First-principles data

crystal & symmetry & system & functional & remark & result \\
\hline
rock salt titanium carbide & Fm-3m, #225 & +1.5% [110] uniaxial strain & r²SCAN & without LO-TO splitting & maximum zone-center phonon frequency (no LO-TO splitting) 517 cm-1 \\
ZnBeSTe & R3m, #160 & +1.6% [0001] uniaxial strain & r²SCAN & - & calculated minimum direct energy gap 1.311 eV \\
AlIrRuZr & F-43m, #216 & - & PBEsol & - & bulk modulus K 224 GPa \\
TaVCSi & P-3m1 & - & rMS-RPBEl & - & formation energy per atom -0.51 eV per atom \\